First-principles data

DFT (LDA) predicts that a freestanding sheet of WS₂ has an electron affinity of 4.03 eV.
DFT (LDA) gives a freestanding sheet of WTe₂ (two layers, turned 180°, Te over W) an electron affinity of 3.90 eV.
SCAN gives a sheet of GaS (two layers, parallel, S over Ga) an electron affinity of 3.79 eV.
DFT-HSE06 predicts that a freestanding sheet of PtSSe (two layers, turned 180°, S over Pt) (remark: doubtful) has an electron affinity of 3.98 eV.
DFT (LDA) gives a freestanding sheet of Bi₂Se₂Te (two layers, turned 180°, Se over Bi) an electron affinity of 5.05 eV.
DFT (LDA) gives a freestanding sheet of MoSeTe (two layers, parallel, Se over a hollow) (remark: doubtful) an electron affinity of 3.70 eV.
DFT-r2SCAN predicts that a freestanding sheet of SnSe₂ (two layers, turned 180°, Se over Se) has an electron affinity of 5.32 eV.
DFT (LDA) predicts that a sheet of GeBi2Te4 (two layers, turned 180°, Te over Te) (remark: doubtful) has an electron affinity of 4.38 eV.
rev-vdW-DF2 predicts that a freestanding sheet of GeC (two layers, parallel, C over a hollow) (remark: doubtful) has an electron affinity of 3.52 eV.
DFT-HSE06 predicts that a freestanding sheet of BiSbSe₃ (two layers, turned 180°, Se over Sb) (remark: doubtful) has an electron affinity of 4.85 eV.
r²SCAN+D3(BJ) gives a freestanding sheet of ordered In₀.₅Ga₀.₅S (remark: doubtful) an electron affinity of 4.02 eV.
PBE+rVV10L predicts that a freestanding sheet of InS (two layers, turned 180°, S over S) has an electron affinity of 4.74 eV.